{"formula": "Pb3Sn2SeSTe3", "sg": "C2", "xc": "DFT-LDA", "remark": "doubtful: the cell and its end members may not have kept one structure", "excess enthalpy over a mechanical mixture of Imm2 Pb3Sn2Se2Te3 and Imm2 Pb3Sn2S2Te3 [meV/atom]": 0.483}